Calculated properties

an O vacancy near the interface of SiO2 on Si0.75Ge0.25(001) strained to Si (2.0 Å into the amorphous SiO2 from interface 1, total charge 0, reaction: Si-Si + HF → Si-F + H-Si) was studied in RPBE (remark: one path at one site in one model; may include a change elsewhere in the stack; not checked against measurements), where its ΔEIS vs. neutral site + HF(g) equals 0.38 eV, its relative energy of the transition state (zero: separated neutral site and HF gas molecule) equals 1.49 eV and its energy of the final state with respect to the neutral site plus free HF equals -0.62 eV.